DFT results

H/Si(001)-(2×1) surface, reaction SiH3CH3(g) + H* → SiH2CH3* + H2(g) (exchange with a surface group; the two bonds swap partners) at a surface Si atom, 2.36 nm² supercell / r²SCAN+rVV10 / zero-point correction to the activation barrier (from the adsorbed state): -0.08 eV / zero-point correction to the transition-state energy (relative to the separated reactants): -0.05 eV / zero-point correction to the adsorption energy before reaction: 0.03 eV / zero-point correction to the reaction energy (from the separated reactants to the separated products): -0.12 eV